DFT results

- Ti(NMe2)4 adsorbed on Si(100)-(2×1), with one Cl on each dimer atom, adsorbed as the whole molecule, 0.85 per square nanometre: r2SCAN+rVV10 (remark: the gap nearly closes, so it's sensitive to the cell and method) shortest nonbonded distance from adsorbate Ti to surface Cl 4.14 Å, largest change in Ti-N bond length on adsorption 0.010 Å